Task: estimate the DFT (PBE) result for AlB2N3 (Imm2, no. 44) ([010], [001] shear strain component = +0.75%).
Answer: mean distance to the nearest neighbour 1.621 Å, shortest distance from B to its first shell of neighbours 1.573 Å and longest distance from B to its first shell of neighbours 1.644 Å